Simulation summary

compound, symmetry, case, method, remark, result
β-Si₃N₄, P6₃/m, "sulfur interstitial migration, path: the lowest for long-range travel along one line, charge 0", PBEsol, not checked against measurements, "lowest eigenvalue of the saddle-point elastic dipole tensor relative to the orientation-averaged ground state (positive for lattice expansion) -11.9 eV; middle principal value of the elastic dipole difference between the transition state and the orientational average of the ground state, positive for expansion -0.8 eV; largest eigenvalue of ΔPij = Pij(saddle) − ⟨Pij(ground state)⟩ averaged over orientations (positive for lattice expansion) 5.0 eV"
"Si(100)-(2×1), with one Cl on each dimer atom, after replacing 0.8 Cl per nm² by F", -, "reaction Cl(surface) + HF(g) → F(surface) + HCl(g), 1.18 nm² cell", (RPA+rSE)@PBEsol//r2SCAN+rVV10, r2SCAN+rVV10 missed its lab check on metals, average reaction energy from zero to this coverage -0.24 eV
amorphous InGaZnO4 (cooled at 270 K/ps), -, "O atom (bonded to 2 Ga and 2 Zn; 3.09 Å from the defect) at an O vacancy holding one H (charge -1; as H on metal; the missing O was bonded to 2 In and 2 Zn; nearest metals Zn at 1.7 Å, Zn at 1.9 Å, In at 2.7 Å, In at 2.7 Å and Ga at 3.2 Å)", r2SCAN, "not checked against measurements; a learned potential made the glass; metals trap two of the electrons, and in HSE06 such forms are almost never as stable as charge +1; includes a lasting rearrangement of the glass; without the cell's charged background, about 0.2 eV higher per unit of positive charge; with the core hole its sign may differ", initial-state O 1s core-level binding energy shift relative to the O average in the defect-free film 0.84 eV; change in the atom's initial-state O 1s binding energy on introducing the defect 0.02 eV
unsupported (1̄01) nanosheet comprising 8 cationic layers of m-ZrO₂ (P21/c), -, with 1 × (O replaced by 2 F) on each face per 35 Å² cell, r2SCAN+rVV10, not checked against measurements, "specific surface energy (mean of both faces, relative to the crystal and free HF and H2O at 0 K) 0.42 J/m²; energy measured from bulk monoclinic (P21/c) and reservoirs of free HF and H₂O at 0 K 117.4 meV per cation; reaction energy relative to the bare film per O replaced by 2 F, consuming HF and releasing H₂O (negative if favorable) -2.714 eV; absolute vacuum-level difference between the two surfaces 0.00 eV; shift in bulk-based ionization potential from the bare-slab value (averaged over both surfaces) 1.94 eV"
"Mo(110), with half a layer of O in threefold hollows (2×1)", -, "surface Mo atom (bonded to H, O and 10 Mo, and to Cl of the adsorbate; 1.1 Å below the adsorbate-free surface's top heavy atom) beside reacted HCl (split into Cl (on Mo) and H (on Mo)), coverage 0.89 per nm²", RPBE ΔSCF on r2SCAN+rVV10 geometries, other products may be lower, "Mo 3d5/2 BE (vs. EF, one-point calibration to experiment) 228.23 eV; Mo 3d5/2 BE shift from the substrate signal 0.33 eV"
amorphous In-Ga-Zn oxide (In:Ga:Zn = 3:1:2), -, "O atom (bonded to 2 In and 2 Zn; 3.61 Å from the defect) at an O vacancy (charge +2; the missing O was bonded to 2 In and 2 Zn; nearest metals Zn at 1.9 Å, In at 2.2 Å, In at 2.3 Å, Zn at 2.5 Å and In at 3.6 Å)", HSE06 on r2SCAN geometries, such values missed their lab check; a learned potential made the glass, nuclear quadrupole coupling constant C_Q of ¹⁷O -3.01 MHz
free-standing fluorite-type CeO₂ (Fm-3m) nanosheet with (110) faces and 8 cation layers, -, "at -2% biaxial strain, bare", one-shot HSE06 on r2SCAN+rVV10 orbitals and geometries, not checked against measurements, "specific surface energy (mean of both faces, relative to the equally strained crystal) 1.15 J/m²; energy relative to the bulk cubic (fluorite, Fm-3m) phase without strain 371.1 meV per cation; energy of the equally strained crystal that it was cut from relative to the bulk cubic (fluorite, Fm-3m) phase without strain 12.1 meV per cation"
amorphous SiO₂ with 4.1 OH/nm², -, "reaction OH* + toluidine → C7H8N* + H2O (toluidine = p-toluidine), 1.45 nm² cell", optB88-vdW//r2SCAN+rVV10, r2SCAN+rVV10 missed its lab check on barriers; one patch of a glass that a learned potential made; the slab has a lower form, activation barrier relative to the adsorbed state 1.77 eV; ETS relative to the separated reactants 0.40 eV
N on O's site in amorphous In-Ga-Zn oxide (In:Ga:Zn = 1:1:2), -, "at an O site originally bonded to Ga at 1.86 Å, Ga at 1.88 Å, Zn at 1.99 Å, Fermi level at the conduction band minimum, against ½N2 and ½O2", HISS, "a learned potential made the glass; not checked against measurements, and a related check on crystals missed; one site in one model; includes a lasting rearrangement of the glass", "E_form, charge state +1 6.69 eV"
"thermal ALD of Al3Ta on Al-terminated Al3Ta(110) from TaBr5, then Al(CH3)3", -, "doses: 10 Pa for 2 s then 100 Pa for 10 s, with 5 s purges", a mean-field microkinetic model on rev-vdW-DF2 (worse than guessing on published processes), "this model missed its lab check; saturation is unsure, as dense layers rebuild the surface; by-products leave only because the model's crowding weakens their binding; the cycles deposit an excess of the co-reactant's metal, with solid C favoured; the co-reactant alone keeps depositing its own metal", net growth per cycle (GPC) of Al at 400 °C 2.8 atoms/nm²; net growth per cycle (GPC) of Ta at 400 °C 0.00 atoms/nm²
"WCl₆/TiN(100), clean surface", -, "coverage 0.86 per nm², intact", rev-vdW-DF2, "the same calculation in r2SCAN+rVV10 missed its lab check; at best metastable, as a reacted form is lower in r2SCAN+rVV10", adsorption energy (negative if bound) -3.63 eV
clean Ru(0001) surface, -, "reaction Ru(EtCp)2 → C14H17Ru* + H* (by C-H scission; Ru(EtCp)2 = bis(ethylcyclopentadienyl)ruthenium) at a full inhibitor layer of butylamine (bound by BuNH2 → C4H10N* + ½ H2; 2.5 per nm²), less one molecule per cell,, 1.57 nm² cell, gas at 10 Pa", transition-state theory on rev-vdW-DF2//r2SCAN+rVV10, "not checked against measurements; a higher saddle may lie on the way; an unconfirmed saddle; the inhibitors move aside, over an unknown barrier; with estimated vibrations", "log10 of the net rate per site in s⁻¹ at 150 °C, ignoring competing reactions 4.2; log10 of the net rate per site in s⁻¹ at 250 °C, ignoring competing reactions 4.1; log10 of the net rate per site in s⁻¹ at 350 °C, ignoring competing reactions 4.1"
WC, P6̄m2, "solute Mg atoms, rich limits set by the pure elements or spontaneous vacancies, ignoring other compounds", RPBE on r2SCAN geometries, the same calculation in r2SCAN missed its lab check; may not be converged with the cell's size; this route is in doubt, "W-rich equilibrium activation enthalpy of diffusion via V_W, with its most stable site as the zero of energy 8.78 eV; Q (V_W mechanism, equilibrium, C-rich, from the most stable site) 8.37 eV"
gas-phase dissociation Ru(acac)(CO) → Ru(CO) + acac, -, acac: acetylacetonato, PBE0-D3(BJ)//ωB97X-D3(BJ), not checked against measurements, BDE at 0 K 3.76 eV
Pd₂PbBi, Cm, "r2SCAN structure, axes c < a < b", LAK + Boltzmann transport with a constant mean free path, the same calculation in r2SCAN missed its lab check; the mean Hall coefficient's sign depends on the scattering that is assumed, "ordinary RH at 295 K (low-field limit, directional average, negative if electron-like) -0.746 ×10⁻¹⁰ m³/C"
a free-standing (011) film of 4 cation layers cut from monoclinic (P21/c) HfO2, -, bare, LDA on r2SCAN+rVV10 geometries, not checked against measurements, specific surface energy (mean of both faces) 1.76 J/m²; E − E(bulk monoclinic P21/c) 1022.0 meV per cation; absolute vacuum-level difference between the two surfaces 0.00 eV
ligand-exchange channel of the gas-phase TiBr₄ + SiH₃N(CH₃)₂ reaction leading to Ti(N(CH₃)₂)Br₃ + SiH₃Br, -, -, ωB97X-D3(BJ), -, "Ti-N distance (new bond, first product) 1.81 Å; BO_Mayer(Ti–N) of the new bond in product 1 1.26; net atomic charge of Ti in the first product by Hirshfeld partitioning 0.36 e; newly formed Si–Br bond distance in product 2 2.21 Å; Mayer bond order (MBO) of the newly formed Si–Br bond in the second product 1.13; partial atomic charge of silicon in the second product (Hirshfeld method) 0.31 e"
interstitial H near the interface of pseudomorphic Si0.5Ge0.5 on Si(001), -, "8.1 Å into the Si0.5Ge0.5 from interface 1, bonded to 1 Ge + 1 Si at charge +1, bonded to 1 Si at charge -1", TASK, one site in one model; the same calculation in HSE06 missed its lab check, effective Hubbard correlation energy U of the defect at charge 0 -0.61 eV
clean C54-TiSi₂(001), -, "bis(cyclopentadienyl)dimethylhafnium adsorbed, 1.57 nm² cell", r2SCAN+rVV10, "a lower, reacted state exists; the slab has a lower form", Δμ per cell on adsorption (positive for positive end outward) 0.91 e Å; Φ(with adsorbate) − Φ(without adsorbate) -1.05 eV; ΔZPE for adsorption 0.01 eV; adsorption entropy from harmonic vibrational frequencies at 250 °C and 1 bar -190 J/(mol K)
gas-phase dissociative electron attachment e⁻ + BH(NHMe)2 → B(NHMe)2 + H⁻, -, -, CCSD(T)//ωB97X-D3(BJ), not checked against measurements, thermochemical reaction threshold ΔE(0 K) 3.87 eV
MoSi₂, I4/mmm, "C11b structure, in compression along [001], other stresses relaxed", RPBE, past the first instability in r2SCAN, compressive load per unit instantaneous area at 18% axial shortening 138.2 GPa; compressive load per unit instantaneous area at 20% axial shortening 164.9 GPa; compressive load per unit instantaneous area at 22% axial shortening 199.6 GPa; compressive load per unit instantaneous area at 24% axial shortening 241.7 GPa; compressive load per unit instantaneous area at 26% axial shortening 286.4 GPa; compressive load per unit instantaneous area at 28% axial shortening 336.2 GPa
"aqueous conversion of [Mn(OH)3(H2O)3] (octahedral, quintet) to [Mn(OH)3(H2O)2] (square pyramidal, quintet)", -, balanced by liquid water, PBE0-D3(BJ)/SMD//B3LYP-D4 with no outer waters, not checked against measurements, ΔG⦵ at 25 °C -5.5 kJ mol⁻¹
bare Cu(111), -, "reaction SiMe2(tBu)(NMe2) → SiMe2(tBu)* + NMe2* (SiMe2(tBu)(NMe2) = (tert-butyl)(dimethylamino)dimethylsilane), 0.88 nm² cell", optB88-vdW//r2SCAN+rVV10, r2SCAN+rVV10 missed its lab check on barriers, activation barrier relative to the adsorbed state 2.13 eV; ETS relative to the separated reactants 1.27 eV